FeMo₂O₇ (P1̄) | r2SCAN+U | D_calc 3.11 g/cm^3
EuPtGa (Pnma) | DFT (PBE) | net magnetic moment μ 0.00 Bohr magnetons per atom
Ni₉Ga (P4/m) | DFT (PBE) | E_f -0.10 eV per atom
GdBiTe3 (R3m) | DFT (r2SCAN) | computed direct gap Eg^dir 1.36 eV
La₄BiO₄I (P4/mmm) | hybrid DFT (HSE06) | computed electronic band gap 0.00 eV
Li₂SiTeO₆ (Pnn2) | DFT (r2SCAN) | ion-clamped dielectric constant (r²SCAN) 3.43
cubic perovskite cesium calcium hydride | DFT (PBE) | volume 19.8 A^3/atom
K₄V₂O₇ (potassium pyrovanadate) (C2/m) | DFT (r2SCAN) | D_calc 2.72 g/cm^3 | energy above the lowest-energy combination of other phases -9 meV atom⁻¹ | cohesive energy of the solid 4.98 eV per atom